Computed values

Calculations on Fe substituting for Ni (site 3 of 3) in NiCu (P-6m2) (20% Fe) with DFT-PBE yield a spin polarization near the Fermi level of -46.88 % and a maximum site-projected spin moment of 2.477 μ_B.
Calculations on a Ni substitutional on Zn (site 2 of 6) in MgZn₃O₄ (magnesium zinc oxide) (Pm, no. 6) (1 in 12) with DFT-PBEsol yield a substitution energy E_sub of 2.43 eV.
With SevenNet-0 (machine-learned potential), we obtain for a (100)-oriented surface of NaMnP (sodium manganese phosphide) (P4/nmm, no. 129) (5.6 Å film) a surface energy per unit area of 0.83 J m-2.
With DFT-PBEsol, we obtain for an Au substitutional on Ni in CoNiSi₄ (cobalt nickel silicide) (R-3m, no. 166) (1 in 4) a substitution energy E_sub of 2.29 eV.
With rVV10, we obtain for S1 Se7 Sn4 (P3m1, no. 156) a computed largest energy gap near the Fermi level of 0.274 eV and a computed energy gap between occupied and unoccupied states of 0.274 eV.
Calculations on Mg3 S1 Se1 Te1 (Imm2, no. 44) with PBE+D3(BJ) (remark: doubtful: it includes the strain energy of another functional's geometry) yield an E_form of -1.16 eV atom⁻¹.
Calculations on the (110) surface of InBi (F-43m) (4.7 Å film) with DFT-PBEsol yield a mean nearest-neighbour (NN) spacing of 2.872 Å, a z_max − z_min of the slab's atomic positions of 3.072 Å and a shortest interatomic distance d_min of 2.872 Å.
With PBE+D3(BJ), we obtain for a neutral S vacancy (next to 3 Mo) in MoWS4 (P-6m2) (24-atom cell, from the pure elements) a formation energy of 3.33 eV.
Calculations on hexagonal antiperovskite BiBa₃N with PET-OMAD-S (machine-learned potential) yield an E_form of -0.85 eV atom⁻¹.
With DFT-PBEsol, we obtain for a (11-20)-oriented surface of LaNi₂Si (lanthanum nickel silicide) (R-3m, no. 166) (8.0 Å film) a N(E) within ~0.2 eV of EF of 0.815 states/eV per atom.
Calculations on the (0001) corundum-type In₂O₃ surface (4.9 Å film) with PBE+D3(BJ) yield an ionisation energy of 5.67 eV. Experiment gives In2O3 (Ia-3) an ionisation energy of 8.15 eV.
With DFT (LDA), we obtain for the (100) surface of B19 WIr (Pmma) (8.9 Å film) (remark: doubtful: it includes the strain energy of another functional's geometry) a surface energy per unit area of 3.47 J m-2.